According to r2SCAN + spin-orbit coupling, LaCa₃Sb₃ [P2₁3] has a VB split-off energy of 0.52 eV, a valence-band spin-splitting energy of 0.00 meV and a spin splitting of the conduction band of 16 meV. At the r2SCAN + spin-orbit coupling level, antiperovskite Na₃OI shows a VB split-off energy of 0.10 eV, a valence-band spin-splitting energy of 0.00 meV, a k-linear spin-splitting coefficient of the valence band of 0.00 eV Å, a spin splitting of the conduction band of 0.00 meV and a conduction band spin splitting parameter α_c of 0.00 eV Å. At the r2SCAN + spin-orbit coupling level, AlIrMnTa [F4̄3m] shows a VB split-off energy of 0.026 eV, a valence-band spin-splitting energy of 0.00 meV and a spin splitting of the conduction band of 0.00 meV. According to r2SCAN + spin-orbit coupling, Al₆Sr₄O₁₂Se [I4̄3m] has a VB split-off energy of 0.26 eV, a valence-band spin-splitting energy of 0.00 meV and a spin splitting of the conduction band of 0.00 meV.